Calculated properties

NbSnS2Se2 in P-3m1, Bi substituting for Sn, 1 in 4 by r2SCAN+D3(BJ) -> a 3.617 Å, unit-cell parameter c 12.07 Å, mean dopant–neighbour distance over the 6 closest atoms 2.690 Å, volumetric strain based on volume per atom 1.718 %
F2 Fe1 O2 Sb1 in No. 15, Hf atom occupying a Sb lattice site (Hf_Sb), 1 in 6 by PBEsol (remark: doubtful) -> total spin magnetic moment of the cell 0.017 μ_B, largest on-site spin moment 3.800 μ_B
Ga3 Pt4 Y2 Zn1 in No. 21 by PBEsol -> DOS within ~0.4 eV of EF 0.475 states/eV per atom
B1 Ca1 Ni3 Pd1 in No. 191, neutral vacant Pd site (Va_Pd), 36-atom cell, from the pure elements by MACE-MPA-0 (machine-learned potential) -> E_form 1.44 eV
BaCaNi4Ge2 in P-6m2, (11-20) surface, 8.1 Å film by HSE06 -> vacuum work function 3.20 eV
Ag1 I1 Te1 (100) surface in No. 12, 10.9 Å film by r2SCAN -> E_surf 0.12 J m-2
Co1 Ru3 Sc2 in No. 166 by r2SCAN -> a 5.129 Å, unit-cell parameter c 12.28 Å
ZrTe, (110) film, about 10 Å thick, with S for the outermost Te by HSE06 -> vacuum work function 3.46 eV